Crystal & Symmetry & System & Theory & Result \\
\hline
CaNi3PdGa6 & Amm2 & - & DFT (r2SCAN) & average volume per atom 15.2 Å³ per atom \\
rubidium hexaiodopalladate(IV) & Fm$\bar{3}$m & (111) slab, 6.4 Å film & BLYP & surface energy γ 0.02 J m⁻² \\